Computed values

Compound  Case  Method  Remark  gas-phase electronic contribution to ΔG‡ at 25 °C [kJ mol⁻¹]  Implicit-solvent correction to the activation free energy at 25 °C [kJ mol⁻¹]  Zero-point energy contribution to the Gibbs free energy of activation at 25 °C [kJ mol⁻¹]  Thermal enthalpy term in the activation free energy at 25 °C [kJ mol⁻¹]  -TΔS term in the Gibbs free energy barrier at 25 °C [kJ mol⁻¹]
the aqueous cleavage of the Sc-O bond of Sc(OH)2(H2O)-OSi(OH)3 (a cluster model of a silicate of Sc) by H2O2 (keeping its O-O bond)  3 further explicit waters, etchant at 1 mol/L, a path on which the metal first binds the new group  ωB97M-V/SMD//B3LYP-D4  this method missed its lab check; the metal has fewer neighbors than in many solids, so may react far more easily than its film; the metal may hold too few waters; ωB97M-V's barriers on metals are below measured ones; forms with a further bridge, which can be much lower, were left out  -12.6  60.3  -2.6  -4.0  8.3
rupture of the Ga–O linkage of Ga(OH)2(H2O)-OGa(OH)2(H2O) (a molecular model of Ga2O3) in water on attack by HO2⁻ (whose O–O linkage stays intact)  3 further explicit waters, etchant at 1 mol/L, a path on which the metal first binds the new group  ωB97M-V/SMD//B3LYP-D4  this method missed its lab check; the metal has fewer neighbors than in many solids, so may react far more easily than its film; the metal may hold too few waters; ωB97M-V's barriers on metals are below measured ones; forms with a further bridge, which can be much lower, were left out  32.6  7.6  -5.0  -0.3  0.3
oxidation of the Si–Ge bond in Si(GeH3)3-GeH3 (a cluster model of SiGe) by aqueous H2O2 in the presence of F⁻  3 further explicit waters, etchant at 1 mol/L, its parts already together, multistep oxidation  ωB97M-V/SMD//B3LYP-D4  this method missed its lab check; ωB97M-V's barriers for Ge and SiGe are far above those from measured etch rates  -22.6  98.9  -9.5  2.9  48.4
oxidation in aqueous solution of the Si-Si bond in SiH(OH)-Si on an edge of a ten-silicon-atom cage capped with H, mimicking a (100) face, by H2O2 together with HCl  3 further explicit waters, etchant at 1 mol/L, its parts already together, multistep oxidation  ωB97M-V/SMD//B3LYP-D4  this method missed its lab check  56.2  -8.3  -4.4  -1.9  59.9